At the GGA-PBEsol level, Pb substituting for Al (site 3 of 3) in Al4CO4 [Cmc21] (3.12% Pb) (remark: doubtful: the cell isn't fully relaxed) shows a total spin magnetic moment of the cell of 1 μB and a maximum atom-resolved spin moment of 0.271 μB.
At the DD-r2SCANH level, the v_{Cs}^0 defect in NiCdCs2F6 [No. 225] (30-atom supercell) (remark: not the ground state) shows a total spin magnetic moment of the cell of 7 μB and a maximum atom-resolved spin moment of 2.184 μB.
At the GGA-PBEsol level, the Fe_{Al} defect (site 2 of 3) in ordered In0.625Al0.375As [No. 8] (1-in-6 replacement) (remark: doubtful: the moment doesn't fit the electron count, so bands are partly filled on this k-mesh) shows a total spin magnetic moment of the cell of 3.739 μB and a maximum atom-resolved spin moment of 2.911 μB.
According to GGA-PBEsol, the Bi_{W} defect in wolframite-type WMgO4 (1-in-8 replacement) has a total spin magnetic moment of the cell of 1 μB and a maximum atom-resolved spin moment of 0.244 μB.